At the MACE-MPA-0 (machine-learned potential) level, MgCaP (space group I4/mmm) shows a formation energy of -0.81 eV per atom.
At the PBEsol level, Bi₄InAlSe₈ (space group P2/m) shows a formation energy of -0.37 eV per atom.
At the WC level, InY₄Se₂S (space group I4/mmm) (remark: doubtful: it includes the strain energy of another functional's geometry) shows a formation energy of -1.58 eV per atom.
According to revTPSS, Cs3GaP2 (space group P21/c) (remark: doubtful: it includes the strain energy of another functional's geometry) has a formation energy of -0.47 eV per atom.
At the r²SCAN level, Mg2Y3In (space group P-3m1) shows a formation energy of -0.34 eV per atom.
According to PBEsol, GaAl₂In₂P₄As (space group Imm2) has a formation energy of -0.37 eV per atom.
According to PBEsol, Hf2ZrTi3Sn3 (space group Amm2) has a formation energy of -0.45 eV per atom.
According to PBEsol, Ga₂Cu₂Y (space group P4/nmm) has a formation energy of -0.47 eV per atom.
According to r²SCAN+SOC, CuAgLa₂ (space group Pmn2₁) (remark: doubtful: it includes the strain energy of another functional's geometry) has a formation energy of -0.20 eV per atom.
At the r²SCAN+SOC level, AuSrP (space group Immm) (remark: doubtful: it includes the strain energy of another functional's geometry) shows a formation energy of -0.98 eV per atom.
At the HSE06 level, Ru₆WMoGe₈ (space group R3) (remark: doubtful: it includes the strain energy of another functional's geometry) shows a formation energy of -0.28 eV per atom.
At the rev-vdW-DF2 level, Sn₃GeO₄ (space group P1) shows a formation energy of -1.41 eV per atom.